SrYGa8 intermetallic [C2/m, monoclinic]; GGA-PBEsol; average nearest-neighbor distance at the 16-coordinate Y site 3.330 Å